Calculated properties

According to PBEsol+SOC, trigonal ZnCdMnO3 [P-3m1, trigonal] (cell parameters taken from MgCdZnO3) has a magnetic moment of 0.83 μB/atom.
At the r2SCAN level, tetragonal VHf3CN3 [I4mm, tetragonal] (remark: not the ground state) shows a magnetic moment of 0.28 μB/atom.
At the r2SCAN level, tetragonal VPbO2H [P4/mmm, tetragonal] (cell parameters taken from BaVO2H) shows a magnetic moment of 0.40 μB/atom.
According to LDA, tetragonal Mn2LuSi2 [I4/mmm, tetragonal] has a magnetic moment of 0.63 μB/atom.
At the r2SCAN level, monoclinic FeCaOS [P21, monoclinic] (ε_biax = +2.4% in the (100) plane, all other strains zero) shows a magnetic moment of 0.00 μB/atom.
According to PBEsol, orthorhombic GeCu2O4 [Fddd, orthorhombic] ((110) biaxial strain, ε = +2%) (remark: doubtful: it relaxed to a cell whose proportions differ from the given one's by over 8%) has a magnetic moment of 0.00 μB/atom.
At the HSE06 level, monoclinic NiPt2Co [P2/m, monoclinic] ((001) biaxial strain, ε = -1.2%) shows a magnetic moment of 0.87 μB/atom.
At the PBEsol level, Gd2BiO2 [I4/mmm] shows a magnetic moment of 2.79 μB/atom.
According to r2SCAN, Eu2O2Se [P-3m1] (-3% uniaxial strain along [11-20]) has a magnetic moment of 2.41 μB/atom.
According to r2SCAN+rVV10, tetragonal Zn2MnBa2As2O2 [I4/mmm, tetragonal] ((001) biaxial strain, ε = -1%) has a magnetic moment of 0.54 μB/atom.
According to HSE06, rhombohedral AuNi4 [R-3m, rhombohedral] (at 4 GPa) (remark: doubtful: the cell isn't fully relaxed) has a magnetic moment of 0.74 μB/atom.
According to v2-sregTM, rhombohedral barium hexafluoroiridate(IV) [R-3m, rhombohedral] ((11-20) biaxial strain, ε = -0.75%) has a magnetic moment of 0.12 μB/atom.